Task: estimate the HSE result for caesium orthovanadate (I-42m).
Answer: calculated direct band gap 4.650 eV

Q: What does evGW0@r²SCAN give for orthorhombic beryllium silicon nitride (Pna21)?
A: The calculated direct band gap is 7.234 eV.

Q: What does HSE give for K4IClBr2 (I-4) (+0.75% biaxial strain in the (001) plane)?
A: The calculated direct band gap is 4.981 eV.

Task: estimate the DFT-LDA result for GeSi2 (I41/amd).
Answer: calculated direct band gap 0.347 eV

Task: estimate the optPBE-vdW result for Pb2Zn2Se3Te (Cm).
Answer: calculated direct band gap 0.923 eV

Task: estimate the WC result for cubic elpasolite cesium sodium yttrium fluoride.
Answer: calculated direct band gap 7.138 eV

Task: estimate the N12-SX result for CsCu2RhCl6 (R-3) (at p = 6 GPa).
Answer: calculated direct band gap 2.262 eV

Q: What does HSE06+D3(BJ) give for ZrSn2S5Se (P3m1) (+0.8% biaxial strain parallel to (0001))?
A: The calculated direct band gap is 1.915 eV, the E(ε) − E(0) is 1.468 meV/atom and the mean in-plane stress σ∥ (positive = tensile) is 1.315 GPa.

Q: What does HSE give for LiAgTa2O6 (R3)?
A: The calculated direct band gap is 3.880 eV.

Task: estimate the GW (G0W0@r²SCAN) result for In3Ga5P2As6 (R3m) (+1.2% shear strain between [1-100] and [0001]).
Answer: calculated direct band gap 0.784 eV

Q: What does HSE06+D3(BJ) give for VOCl2Br (C2/m)?
A: The calculated direct band gap is 1.979 eV.

Task: estimate the DD-RSH-CAM result for BaTiP2S8 (P-3) (+4.5% biaxial strain parallel to (0001)).
Answer: calculated direct band gap 1.942 eV

Q: What does HSE give for Y7InO12 (Pm)?
A: The calculated direct band gap is 3.973 eV.

Q: What does DD-RSH-CAM give for HgPb2I4 (C2/m)?
A: The calculated direct band gap is 3.307 eV.

Q: What does r²SCAN give for BeZn2SeTe2 (P63mc) (fixed BeZn2STe2 cell)?
A: The calculated direct band gap is 1.442 eV.

Q: What does HSE give for KTlPb2Cl6 (R3) (+1% biaxial strain parallel to (10-10))?
A: The calculated direct band gap is 3.903 eV.